vdW-DF-cx run on trigonal In3Y9O2 (space group P-3m1, #164), neutral Y vacancy (14-fold site), relative to the pure elements, supercell of 28 atoms (remark: doubtful: it includes the strain energy of another functional's geometry) finished: formation energy = 1.68 eV
r²SCAN+rVV10+SOC run on rhombohedral BiV11Zr12C4 (space group R3m, #160) finished: density of states within about 0.4 eV of the Fermi level = 1.154 states/eV per atom